## BaRa<sub>3</sub>Pd<sub>2</sub>O<sub>6</sub> (C2)
LDA results
remark: doubtful: it includes the strain energy of another functional's geometry
ΔE<sub>mix</sub> vs. Immm Ra<sub>2</sub>PdO<sub>3</sub> and Immm Ba<sub>2</sub>PdO<sub>3</sub>: 2.467 meV per atom